Calculated properties

SnTaZrSe₆, 2D form by DFT (PBE) -> E_form -0.80 eV atom⁻¹